DFT results

Within ωB97X-D3(BJ), gaseous GeEt3Cl⁺ (doublet, cation of: chlorotriethylgermane) is found to have a θ_max(C–Ge–Cl) of 112 °. gaseous GeEt3Cl⁻ (doublet, anion of: chlorotriethylgermane) was studied in ωB97X-D3(BJ) (remark: the ion is at best metastable), where its θ_max(C–Ge–Cl) equals 160 °.